[r²SCAN ΔSCF on r²SCAN+rVV10 geometries] α-cristobalite SiO₂(101) slab with single (Q3) silanols at a coverage of 4.9 nm⁻², C atom (in C9H17N2O3Zr; bonded to H, O and 2 C; one of 2 alike) of the adsorbed product of the step O-Zr(C5H5)(NMe2)2* + O3 → O-Zr(NMe2)2(C5H5O3)* (earlier: ZrCp(NMe2)3 binds at O-H and loses NMe2 as HNMe2), adsorbate coverage of 0.61 per nm² (remark: not checked against measurements; the product may have lower forms): carbon 1s core-level binding-energy shift relative to carbon bonded to H, 2 carbon and Zr in gaseous cyclopentadienyltris(dimethylamino)zirconium = 2.57 eV, initial-state part of the C 1s shift (relative to C bonded to H, 2 C and Zr in gaseous ZrCp(NMe2)3) = 2.86 eV, final-state (screening) part of the C 1s shift (relative to C bonded to H, 2 C and Zr in gaseous ZrCp(NMe2)3) = -0.29 eV